Computed values

clean TiN(100) surface, reaction Ru(tmm)(CO)3 → Ru(tmm)(CO)2* + CO* (Ru(tmm)(CO)3 = tricarbonyl(trimethylenemethane)ruthenium) at a full inhibitor layer of butanoic acid (bound by nPrCOOH → C4H7O2* + ½ H2; 5.6 per nm²), 1.78 nm² cell
functional: optB88-vdW//r²SCAN+rVV10
remark: not checked against measurements; from a constrained structure, not a true saddle; its electronic state is in doubt
activation barrier (from the adsorbed state): 4.86 eV